{"compound": "wurtzite AlN", "space_group": "P63mc", "system": "C on N's site next to Hf on Al's site, charge +1, spin 1/2, about C3v symmetry, nucleus: Al with 4 N at 1.89 to 1.90 Å, 2.87 Å from the atom with the most spin", "method": "r2SCAN on HSE06 geometries", "²⁷Al quadrupolar coupling constant [MHz]": 1.81, "net spin within the atom's Voronoi cell [electrons]": -0.002}